{"formula": "3C-SiC", "sg": "F-43m", "case": "Al on Si's site next to Al on Si's site, 3C polytype, charge -1, spin 1/2, about C2v symmetry, nucleus: Si with 4 C at 1.87 to 1.90 Å, 4.78 Å from the atom with the most spin, mean of 2 alike", "xc": "DFT-HSE06", "remark": "the isotropic part lacks core polarization", "principal ²⁹Si hyperfine value (smallest in size) [MHz]": -0.56, "principal ²⁹Si hyperfine value (middle in size) [MHz]": 5.09, "principal ²⁹Si hyperfine value (largest in size) [MHz]": 5.69}